DFT results

CsNiGe (Pnma), (103) surface, no spin; DFT (r2SCAN); surface formation energy 0.3 J m⁻²
β-ZrSi (Cmcm), (131) surface; r2SCAN+rVV10; surface formation energy 2.2 J m⁻²
BiTeCl (P63mc), (10-11) surface; r2SCAN+rVV10; surface formation energy 0.5 J m⁻²
Cs₂Mg₂S₃O₁₂ (0001) (P6₃, No. 173), another cut of the same face; DFT (r2SCAN); surface formation energy 0.3 J m⁻²
BaAl2 (Fd-3m), (211) surface; DFT (PBE); surface formation energy 0.6 J m⁻²
CuNi₅Si₂ (112) (P4/mmm, No. 123), non-spin-polarized; DFT (PBE); surface formation energy 1.6 J m⁻²
Pt₂AcSi₂ (100) (I4/mmm, No. 139); DFT (r2SCAN); surface formation energy 1.3 J m⁻²
TlZr₂N MAX phase (0001); r2SCAN+rVV10; surface formation energy 1.9 J m⁻²